Simulation summary

amorphous SiO$_2$ with 4.1 OH sites per square nanometer on which Ru(PhEt)(Et-chd) has chemisorbed by Ru-O bond formation and H transfer from surface O-H to the Et-chd ligand, reaction Ru(PhEt)(Et-chd·H)* + H2 → RuH(PhEt)* + Et-chd·H2, 1.45 nm² cell, gas at 10 Pa | transition-state theory on rev-vdW-DF2//r2SCAN+rVV10 (remark: not checked against measurements; a higher saddle may lie on the way; a lower path may exist; one patch of a glass that a learned potential made; the precursor's own reaction is doubtful; the slab has a lower form) | Arrhenius activation energy at 250 °C, relative to the adsorbed state 0.84 eV | log10 of the first-order rate constant for reaction of the adsorbed species, in s⁻¹, at 250 °C 3.5 | log10 of the back-reaction rate constant in s⁻¹ at 250 °C 3.5 | log10 of the reactive sticking coefficient at 250 °C -9.7
non-crystalline HfO$_2$ with 6.7 surface OH groups per square nanometer, reaction O-H* + HfCl4 → O-HfCl3* + HCl at a full inhibitor layer of trimethoxy(phenyl)silane (bound by SiPh(OMe)3 + H* → SiC8H11O2* + CH4O; 2.5 per nm²), 1.19 nm² cell, gas at 10 Pa | transition-state theory on rev-vdW-DF2//r2SCAN+rVV10 (remark: not checked against measurements; an unconfirmed saddle; one patch of a glass that a learned potential made; other bonds change too; with estimated vibrations) | Arrhenius activation energy at 250 °C, relative to the adsorbed state 1.36 eV | log10 of the first-order rate constant for reaction of the adsorbed species, in s⁻¹, at 250 °C 0.0 | log10 of the back-reaction rate constant in s⁻¹ at 250 °C 8.8 | log10 of the reactive sticking coefficient at 250 °C -12.0
amorphous Si$_3$N$_4$ film surface with NH$_2$ and NH site densities of 4.3 and 4.3 nm⁻², respectively, reaction N-H* + HfCp2Me2 → N-Hf(C5H5)2Me* + CH4 (HfCp2Me2 = bis(cyclopentadienyl)dimethylhafnium) at a full inhibitor layer of acetylacetone (enol) (bound by Hacac + NH2* → C5H7O2* + NH3; 3.4 per nm²), less one molecule per cell,, 1.16 nm² cell, gas at 10 Pa | transition-state theory on rev-vdW-DF2//r2SCAN+rVV10 (remark: not checked against measurements; its edge-sharing tetrahedra may be unusually reactive; one patch of a glass that a learned potential made; the slab has a lower form; with estimated vibrations) | Arrhenius activation energy at 250 °C, relative to the adsorbed state 2.74 eV | log10 of the first-order rate constant for reaction of the adsorbed species, in s⁻¹, at 250 °C -15.5 | log10 of the back-reaction rate constant in s⁻¹ at 250 °C -1.9 | log10 of the reactive sticking coefficient at 250 °C -27.7
clean tungsten (110) surface, reaction [C7H7N]H* + HfCl4 → [C7H7N]HfCl3* + HCl at a full inhibitor layer of p-toluidine (bound by toluidine → C7H8N* + ½ H2; 2.0 per nm²), 1.48 nm² cell, gas at 10 Pa | transition-state theory on rev-vdW-DF2//r2SCAN+rVV10 (remark: not checked against measurements; with estimated vibrations) | Arrhenius activation energy at 250 °C, relative to the adsorbed state 1.70 eV | log10 of the first-order rate constant for reaction of the adsorbed species, in s⁻¹, at 250 °C -3.3 | log10 of the back-reaction rate constant in s⁻¹ at 250 °C 11.5 | log10 of the reactive sticking coefficient at 250 °C -11.1
clean TiN(100), reaction Mo(cht)(CO)3 → Mo(cht)(CO)2* + CO* (Mo(cht)(CO)3 = tricarbonyl(cycloheptatriene)molybdenum) at a full inhibitor layer of butylphosphonic acid (bound by BuPO3H2 → PC4H10O3* + ½ H2; 5.6 per nm²), 1.78 nm² cell, gas at 10 Pa | transition-state theory on r2SCAN+rVV10 (remark: not checked against measurements; a surface atom is drawn up, over an unknown barrier; from a constrained structure, not a true saddle; its electronic state is in doubt; with estimated vibrations) | Arrhenius activation energy at 250 °C, relative to the adsorbed state 8.78 eV | log10 of the frequency factor for reaction of the adsorbed molecule in s⁻¹ at 250 °C 10.8 | log10 of the first-order rate constant for reaction of the adsorbed species, in s⁻¹, at 250 °C -73.8 | log10 of the reactive sticking coefficient at 250 °C -88.7
bare Mo(110), reaction [C5H4N]* + HfCl4 → Cl* + [C5H4N]HfCl3* at a full inhibitor layer of pyridine (bound by pyridine → C5H4N* + ½ H2; 4.6 per nm²), 1.54 nm² cell, gas at 10 Pa | transition-state theory on optB88-vdW//r2SCAN+rVV10 (remark: not checked against measurements; with estimated vibrations) | Arrhenius activation energy at 250 °C, relative to the adsorbed state 1.13 eV | log10 of the first-order rate constant for reaction of the adsorbed species, in s⁻¹, at 250 °C 2.2 | log10 of the back-reaction rate constant in s⁻¹ at 250 °C 5.6 | log10 of the forward turnover frequency in s⁻¹ at 250 °C, neglecting the reverse reaction -7.2
bare Ru(0001), reaction TaCl5 → TaCl4* + Cl* at a full inhibitor layer of aniline (bound by aniline → C6H6N* + ½ H2; 1.9 per nm²), 1.57 nm² cell, gas at 10 Pa | transition-state theory on rev-vdW-DF2//r2SCAN+rVV10 (remark: not checked against measurements; a higher saddle may lie on the way; the inhibitors move aside, over an unknown barrier; with estimated vibrations) | Arrhenius activation energy at 400 °C, relative to the adsorbed state 0.19 eV | log10 of the first-order rate constant for reaction of the adsorbed species, in s⁻¹, at 400 °C 11.8 | log10 of the back-reaction rate constant in s⁻¹ at 400 °C 9.8 | log10 of the forward turnover frequency in s⁻¹ at 400 °C, neglecting the reverse reaction 4.0
bare Cu(111), reaction [C8H17S]* + HfCp(NMe2)3 → NMe2* + [C8H17S]Hf(C5H5)(NMe2)2 (HfCp(NMe2)3 = (cyclopentadienyl)tris(dimethylamido)hafnium) at a full inhibitor layer of 1-octanethiol (bound by OctSH → C8H17S* + ½ H2; 6.1 per nm²), 1.48 nm² cell, gas at 10 Pa | transition-state theory on optB88-vdW//r2SCAN+rVV10 (remark: not checked against measurements; a surface atom is drawn up, over an unknown barrier; an inhibitor lifts off the surface, over an unknown barrier; from a constrained structure, not a true saddle; with estimated vibrations) | Arrhenius activation energy at 250 °C, relative to the adsorbed state 4.50 eV | log10 of the first-order rate constant for reaction of the adsorbed species, in s⁻¹, at 250 °C -30.6 | log10 of the reactive sticking coefficient at 250 °C -43.9
non-crystalline Al$_2$O$_3$ with 7.2 surface OH groups per square nanometer, reaction O-H* + AlMe2(OiPr) → O-AlMe(OiPr)* + CH4 (AlMe2(OiPr) = isopropoxodimethylaluminium) at a full inhibitor layer of acetic acid (bound by AcOH + OH* → C2H3O2* + H2O; 5.4 per nm²), less one molecule per cell,, 1.11 nm² cell, gas at 10 Pa | transition-state theory on rev-vdW-DF2//r2SCAN+rVV10 (remark: not checked against measurements; one patch of a glass that a learned potential made; the reference layer relaxed to a lower form; the slab has a lower form; with estimated vibrations) | Arrhenius activation energy at 250 °C, relative to the adsorbed state 1.62 eV | log10 of the first-order rate constant for reaction of the adsorbed species, in s⁻¹, at 250 °C -2.0 | log10 of the back-reaction rate constant in s⁻¹ at 250 °C 7.4 | log10 of the reactive sticking coefficient at 250 °C -10.5